We ran r²SCAN on the (100) surface of Au2GeBi2 (space group P-1) (7.9 Å film) (remark: doubtful: it includes the strain energy of another functional's geometry) and found that its surface formation energy is 0.3 J m⁻².

We ran r²SCAN on the (11$\bar{2}$0) surface plane of BaPt (space group P6$_{3}$/mmc) (5.0 Å film) and found that its surface formation energy is 0.5 J m⁻².

When the (110) surface plane of TiAuZn$_{2}$ (space group F$\bar{4}$3m) (8.8 Å film) is calculated with PBEsol, the surface formation energy is 1.4 J m⁻².

We ran r2SCAN+D3(BJ)-ATM+SOC on the (100) surface plane of Y$_{2}$Sb (space group I4/mmm) (6.6 Å film) (remark: doubtful: it includes the strain energy of another functional's geometry) and found that its surface formation energy is 1.1 J m⁻².